First-principles data

We ran HSE06 with r²SCAN's spin-orbit shift on a MoSe2/SiH van der Waals heterostructure and found that its computed energy gap of SiH is 2.907 eV and its computed energy gap of MoSe2 is 1.795 eV.
When MoSe2 on WSeTe is calculated with HSE06 with r²SCAN's spin-orbit shift, the computed energy gap of WSeTe is 1.493 eV and the computed energy gap of MoSe2 is 1.795 eV.
We ran HSE06 with r²SCAN's spin-orbit shift on a WS2/MoSeS van der Waals heterostructure and found that its computed energy gap of MoSeS is 1.938 eV and its computed energy gap of WS2 is 2.044 eV.
When In2Se3-oct on ZrSe3 is calculated with HSE06 with r²SCAN's spin-orbit shift (remark: unreliable, as it has next to no gap), the computed energy gap of ZrSe3 is 1.222 eV and the computed energy gap of In2Se3-oct is 1.504 eV.